Calculated properties

DFT-PBEsol predicts that a (11-20)-oriented trigonal PtCu2 surface (space group #164) (8.0 Å film) has a vacuum work function of 4.84 eV.
vdW-DF-C09 gives a (10-10)-oriented hexagonal Ru3Co surface (space group #194) (9.1 Å film) a vacuum work function of 4.84 eV.
DFT-PBEsol gives the (010) surface of URuB4 (space group Cmmm) (9.3 Å film) a vacuum work function of 3.21 eV.
rVV10 predicts that a slab cut parallel to the (0001) plane of Co2AlGe2 (about 9 Å thick (on the ordered crystal's own axes)) has a vacuum work function of 4.76 eV.
DFT-PBEsol predicts that a (110)-oriented cubic ZrAu2Ga surface (space group #225) (4.6 Å film) has a vacuum work function of 4.41 eV.
WC gives a (110)-oriented cubic RuFeRhGa surface (space group #216) (8.4 Å film) a vacuum work function of 4.65 eV.
optB88-vdW predicts that a (110)-oriented tetragonal Ti2WRu surface (space group #123) (8.7 Å film) has a vacuum work function of 4.67 eV.
DFT-PBEsol predicts that a (111)-oriented L12 Fe3Ni surface (8.0 Å film) has a vacuum work function of 5.10 eV.
BLYP gives the (100) surface of SnZn2Sb2 (space group I4cm) (4.2 Å film) (remark: doubtful) a vacuum work function of 3.91 eV.
DFT (LDA) predicts that a (10-10)-oriented rhombohedral MgPdF6 surface (space group #148) (7.2 Å film) has a vacuum work function of 8.68 eV.
DFT-PBEsol predicts that the (100) surface of Ti2NbAl5 (space group I4/mmm) (3.9 Å film) has a vacuum work function of 4.25 eV.
TM predicts that a (001)-oriented orthorhombic AuAg3 surface (space group #63) (4.7 Å film) has a vacuum work function of 4.79 eV.
SCAN+rVV10 predicts that a (001)-oriented orthorhombic MoCoGe surface (space group #62) (13.9 Å film) has a vacuum work function of 4.53 eV.
r2SCAN+SOC predicts that the (100) surface of CaAu2Al (space group Pnma) (11.2 Å film) has a vacuum work function of 4.29 eV.
r2SCAN+rVV10 predicts that a (010)-oriented monoclinic ScCoTiSi2 surface (space group #12) (7.7 Å film) has a vacuum work function of 4.37 eV.
r2SCAN+rVV10 gives a (11-20)-oriented rhombohedral Co2Pt2Ni3 surface (space group #166) (6.5 Å film) a vacuum work function of 4.74 eV.